Computed values

At the ωB97X-D3(BJ) level, the gas-phase ligand exchange Co(tmeda)Cl2 + SiH3N(CH3)2 → Co(N(CH3)2)(tmeda)Cl + SiH3Cl (tmeda: tetramethylethylenediamine) shows a bond length r(Co–Cl) (reactant 1, reacting bond) of 2.21 Å, a Mayer bond order in reactant 1 of the Co–Cl bond involved in the reaction of 0.85, a Hirshfeld atomic charge on cobalt in reactant 1 of 0.26 e, a length of the reacting Si–N bond in the second reactant of 1.72 Å, a MBO(Si–N) for the reacting bond in the second reactant of 1.11 and a silicon partial charge in reactant 2 (Hirshfeld scheme) of 0.34 e.